First-principles data

## trigonal Pb2Sb2O5 (P-3m1, trigonal)
PBEsol results
remark: doubtful: the gap is so narrow that the bands may be crossed or inverted
calculated band gap Eg: 0.02 eV

## cubic perovskite NaTaO3, biaxially strained by +2% in the (001) plane
r2SCAN results
calculated band gap Eg: 2.62 eV
experiment: unstrained NaTaO3 (perovskite, Pnma): band gap 4.0 eV (approximate)

## rhombohedral ordered In0.5Sc0.5N (R3m, rhombohedral)
HSE06 results
calculated band gap Eg: 2.22 eV

## SnHfO2S (P4/mmm), at 6 GPa
PBE results
calculated band gap Eg: 0.71 eV

## Ca3PCl3 (Pm-3m)
LDA results
calculated band gap Eg: 1.65 eV

## trigonal Al4TeSeS2 (P3m1, trigonal)
HSE06 results
calculated band gap Eg: 1.05 eV

## MgZnGe2O6 (R3), -0.8% uniaxial strain along [0001]
HSE06@PBE results
calculated band gap Eg: 4.83 eV

## TiCo2PtSi4 (Pm), -1% uniaxial strain along [100]
PBE results
calculated band gap Eg: 0.00 eV

## monoclinic Zn3CdS2SeTe (Cm, monoclinic), biaxially strained by +1% in the (001) plane
r2SCAN results
calculated band gap Eg: 0.93 eV

## InAlO3 (P63/mmc), +1.5% biaxial strain in the (0001) plane
HSE06@PBE results
calculated band gap Eg: 3.84 eV

## cubic ZrO2 (Fm-3m)
PBE results
calculated band gap Eg: 3.40 eV
experiment: band gap 5.8 eV (cubic fluorite, indirect)

## cubic cesium arsenide Cs3As (Fm-3m, cubic), 2 GPa
GW (G0W0@LDA) results
calculated band gap Eg: 1.24 eV

## rhombohedral Nb2Si3C5 (R3m, rhombohedral), under uniaxial strain of +1% in the [0001] direction
revTPSS results
calculated band gap Eg: 0.00 eV

## trigonal MgZnSSe (P3m1, trigonal), +2.4% (0001) biaxial strain, out-of-plane dimension fixed
PBE results
calculated band gap Eg: 1.88 eV

## monoclinic InVN2Cl2 (Cm, monoclinic), biaxially strained by -2% in the (100) plane
LDA results
calculated band gap Eg: 1.16 eV

## monoclinic intermetallic TaNb5 (P2/m, monoclinic)
LDA results
calculated band gap Eg: 0.00 eV

## zinc-blende MgSe
HSE06@PBE results
calculated band gap Eg: 3.56 eV
experiment: band gap 4.05 eV (zinc blende, 300 K)

## monoclinic BaTiO2S (Pm, monoclinic)
GW (G0W0@PBEsol) results
calculated band gap Eg: 3.44 eV

## orthorhombic In2AlPAs2 (Imm2, orthorhombic), shear strain of +1.5% between the [010] and [001] directions
HSE06@PBE results
calculated band gap Eg: 1.25 eV

## ZrRuN2 (R-3m)
r2SCAN results
calculated band gap Eg: 0.74 eV

## monoclinic indium gallium aluminum selenide InGaAl2Se6 (Pm, monoclinic)
PBEsol results
calculated band gap Eg: 0.76 eV

## orthorhombic MoO3, under uniaxial strain of -1% in the [100] direction
LDA results
calculated band gap Eg: 1.31 eV
experiment: unstrained MoO3 (Pnma): band gap 2.9 eV (direct)

## LiNbO3 (C2/m)
HSE06@PBE results
calculated band gap Eg: 5.61 eV
experiment: LiNbO3 (ferroelectric, R3c): optical gap 3.78 eV (direct, optical absorption)

## tetragonal NaNbO2S (P4/mmm, tetragonal), 10 GPa
LDA results
calculated band gap Eg: 0.86 eV

## kesterite-type Cu2ZnSnSe4, biaxially strained by +2% in the (001) plane
PBE+D3(BJ) results
calculated band gap Eg: 0.00 eV
experiment: unstrained Cu2ZnSnSe4 (tetragonal, I-4): band gap 1.0 eV

## orthorhombic bismuth cobalt aluminum oxide Bi2CoAlO6 (Pmm2, orthorhombic), biaxially strained by -2.4% in the (001) plane
SCAN results
remark: not the ground state
calculated band gap Eg: 0.95 eV

## rhombohedral ordered Sn0.5Si0.5C (R3m, rhombohedral), biaxially strained by +2.4% in the (0001) plane
PBE0@PBE results
calculated band gap Eg: 2.49 eV

## corundum (Al2O3), biaxially strained by -1.2% in the (0001) plane
HSE06@PBE results
calculated band gap Eg: 7.95 eV
experiment: unstrained Al2O3 (α, R-3c): band gap 8.7 eV (single crystal)

## bcc V, 7.5 GPa
PBEsol results
calculated band gap Eg: 0.00 eV
experiment: V (Im-3m) at ambient pressure: band gap 0 eV (a metal, no gap)

## monoclinic Sn4SSeTe2 (P2/m, monoclinic), constrained to the Ge4SSeTe2 lattice
r2SCAN results
calculated band gap Eg: 0.00 eV

## cubic CsSnBr3, biaxially strained by +2.4% in the (001) plane
HSE06 results
calculated band gap Eg: 1.21 eV

## orthorhombic ordered Ga0.75Al0.25P (Amm2, orthorhombic), biaxially strained by -0.75% in the (001) plane
PBE0@PBE results
calculated band gap Eg: 2.83 eV